Simulation summary

Within LAK on r²SCAN geometries, Si₃Ge in the P-4m2 structure with 12.5% Te occupancy of the Ge sublattice (1.5×10²¹ cm⁻³) (ordered alloy, periodic array of neutral dopants, at the undoped r2SCAN lattice, no spin-orbit coupling) (remark: not checked against measurements) is found to have a free-electron count per dopant of 2. the formation of the CoF₃⁺/F⁻ ion pair in electron collisions with free CoF₄ molecules was studied in B2GP-PLYP-D3(BJ)//ωB97X-D3(BJ) (remark: not checked against measurements; a ground state's spin is unsure), where its thermochemical threshold Eth(0 K) equals 11.47 eV. an isolated neutral Mn–Ir atom pair (lowest electronic state found, classical scattering by the repulsive part of the potential, Ir striking Mn at rest, by laboratory energy) was studied in scalar-relativistic r²SCAN (remark: not checked against measurements), where its nuclear stopping cross section at 450 eV equals 622 eV Å², its nuclear stopping cross section at 1350 eV equals 1240 eV Å², its nuclear stopping cross section at 4499 eV equals 2420 eV Å² and its nuclear stopping cross section at 13496 eV equals 4040 eV Å². Within ωB97M-V//r²SCAN+rVV10, the reaction GeH2(g) + Cl* → GeH2Cl* (insertion in a surface bond) at a surface Si atom on Cl-covered Si(110) (1.25 nm² cell) (remark: not checked against measurements; includes the strain of a crowded layer) is found to have a barrier height referenced to the adsorbed state of 0.72 eV, an apparent barrier referenced to separated reactants of 0.31 eV, a reverse reaction barrier of 0.49 eV and a maximum uphill energy along the reaction pathway, from any state to any later one of 0.72 eV. The point defect Li_Ga in monoclinic gallium oxide (tetrahedral Ga site, charge -2, no free-carrier scattering, 1e20 defects/cm³) was studied in r²SCAN + T-matrix and Boltzmann transport (remark: this method missed its lab check on dopants that give free carriers; the defect's scattering is probably a little low; the change in the bonds probably reaches beyond the atoms calculated; the longest shear waves are probably too slow), where its average inverse phonon lifetime due to defects at 1 THz equals 0.34 ns⁻¹. Within PBEsol, polar orthorhombic ZrO₂ with Ge substituting for 6.25% of the cations ((001) film at -1% biaxial strain, one quasi-random Zr30Ge2O64 cell, uniform polarization reversal through the tetragonal structure) (remark: the same calculation in r2SCAN+rVV10 missed its lab check; real films switch at far lower fields) is found to have an intrinsic coercive field from the maximum slope of the switching path, forward of 9.4 MV/cm and an intrinsic switching field from the maximum slope of the energy path, backward of 7.2 MV/cm. Sn solute at the bcc Mo Σ3 (110) twist boundary (substituting for Mo, 2.37 solute atoms per nm²) was studied in r²SCAN + Landauer transport (remark: this method missed its lab check on pure metals' clean boundaries; may not be converged), where its segregation-induced change in GB specific resistance equals 0.263 fΩ m², its specific resistance (resistance × area) equals 1.02 fΩ m², its mean probability of electron backscattering at the interface equals 54.2 % and its Landauer conductance per unit area equals 0.5297 ×10¹⁵ S/m². Mo in place of one Co atom in the top plane of the ferromagnetic Co(0001) surface was studied in BEEF-vdW on rescaled rev-vdW-DF2 geometries (remark: the same calculation in rev-vdW-DF2 missed its lab check on pure metals), where its Mo-for-Co substitutional energy E_subst (reference states: pure solid Mo, pure ferromagnetic solid Co) equals 0.97 eV and its ΔE_seg (this site minus the equivalent site at 4.0 Å depth) equals 0.18 eV. the reaction BHOC(CH3)(CHC(CH3)(O))* → BOC(CH3)(CHC(CH3)(O))* + H* on Rh(211) was studied in harmonic transition-state theory on RPBE//rev-vdW-DF2, where its log₁₀(k_−1/s⁻¹), reverse step, per site with θ = 1 for each reacting adsorbate, T = 300 °C equals 7.8. Within ωB97M-V//ωB97X-D3(BJ), the gas-phase formation of MoOCl₃I and SiH₂ClI from MoOCl₄ and SiH₂I₂ via ligand exchange (remark: not checked against measurements) is found to have an activation enthalpy at 298 K relative to the separated reactants on the singlet surface of 69.5 kJ mol⁻¹. A surface Ru atom (bonded to H and 9 Ru, and to N of the adsorbate; 0.1 Å above the adsorbate-free surface's top heavy atom) beside the adsorbed product of the step NH2* → NH* + H* (earlier: NH2 is adsorbed alone) on clean Ru(0001) surface (coverage 0.99 per nm²) was studied in r²SCAN on r²SCAN+rVV10 geometries (remark: the product may have lower forms), where its Bader effective charge of ruthenium in the ground state equals 0.25 e and its Bader atomic charge q(Ru) in the core-hole final state, hole charge counted equals -0.07 e. Within r²SCAN+rVV10, bulk tetragonal (P42/nmc) HfO2 (clamped to the polar phase's lattice in its (100) plane, pseudocubic indices, fourfold axis in the plane along the polar phase's long axis) (remark: not checked against measurements) is found to have an edge a of its 12-atom cell of 5.221 Å, an edge b of its 12-atom cell of 5.012 Å and an edge c of its 12-atom cell of 5.038 Å. Within one-shot HSE06 on r²SCAN+rVV10 orbitals and geometries, a slab model of the cubic ZrO₂ (110) surface (Fm-3m, free-standing, 12 cation layers) (bare, held to its symmetry) (remark: not checked against measurements) is found to have a bulk energy difference ΔE, parent phase minus monoclinic (P21/c) phase of 174.4 meV per cation. Within harmonic transition-state theory on optB88-vdW//rev-vdW-DF2, C-Si bond scission in adsorbed SiC to give C* + Si* on Al/Rh-terminated RhAl(110) (remark: the same calculation in rev-vdW-DF2 missed its lab check on barriers; the saddle has no imaginary mode on a rigid slab) is found to have a decadic logarithm of the forward rate coefficient in s⁻¹ at 200 °C of 4.6, a decadic logarithm of the forward rate coefficient in s⁻¹ at 300 °C of 6.0, a decadic logarithm of the forward rate coefficient in s⁻¹ at 400 °C of 7.1 and a log₁₀(k_−1/s⁻¹), reverse step, per site with θ = 1 for each reacting adsorbate, T = 300 °C of 9.2. Within PBEsol on rescaled r²SCAN geometries, a free-standing (110) nanofilm (thickness 1.82 nm) of cubic nickel monoaluminide (Pm3̄m) (9 atomic layers, with 8.6 H atoms/nm² adsorbed in an ordered layer on the top face, 300 K, current along [1-10]) (remark: not checked against measurements) is found to have a conductance per unit width in the ballistic limit (Fermi energy shifted by -0.2 eV) of 15.8 G₀/nm, a conductance per unit width in the ballistic limit (Fermi energy shifted by -0.1 eV) of 16.2 G₀/nm, a conductance per unit width in the ballistic limit (Fermi energy shifted by +0.1 eV) of 17.9 G₀/nm and a conductance per unit width in the ballistic limit (Fermi energy shifted by +0.2 eV) of 18.2 G₀/nm. the bond-breaking step that turns adsorbed SiHF₂ into adsorbed SiF₂ plus hydrogen adatom on Co/Si-terminated CoSi₂(110) was studied in optB88-vdW//rev-vdW-DF2 (remark: the same calculation in rev-vdW-DF2 missed its lab check), where its ETS − EIS, with the adsorbed reactant as initial state equals 0.13 eV.